Calculations on N on Si's site near the interface of pseudomorphic Si0.75Ge0.25 on Si(001) (2.4 Å into the Si from interface 1, at a site bonded to 4 Si) with TASK (remark: one site in one model; one charge is only metastable; the same calculation in HSE06 missed its lab check) yield a +1/0 trap level above the Si0.75Ge0.25 valence band edge of -0.15 eV. With TASK, we obtain for a single silicon vacancy near the boundary between SiO2 and (110) Si0.75Ge0.25 epitaxially strained to Si (8.5 Å into the Si0.75Ge0.25 from interface 2, at a site bonded to 1 Ge + 3 Si) (remark: one site in one model; one charge is only metastable; a nearby site is lower; a lower state of another sort isn't counted; the same calculation in HSE06 missed its lab check) a +1/0 trap level above the Si0.75Ge0.25 valence band edge of -0.49 eV.